DFT results

| Compound | Space group | Functional | Remark | Sc$_{2}$TaVO$_{8}$–Al$_{2}$TaVO$_{8}$ mixing energy (I-4 endmembers as reference) [meV atom⁻¹] |
|---|---|---|---|---|
| tetragonal ScAlTaVO$_{8}$ | I-4 | r2SCAN | doubtful: the cell and its end members may not have kept one structure | 78.83 |